Computed values

Formula, System, Method, Remark, Thermodynamically stable charge state over the entire 4H-SiC band gap [e]
near-interface O vacancy in polar-face SiO₂/4H-SiC interface model 3, "2.3 Å inside the a-SiO₂ layer, measured from interface 2 with the C-face (000-1) of 4H-SiC, site bonded to 2 Si atoms", hybrid DFT (HSE06), one site in one model; shallow levels aren't counted, 0.00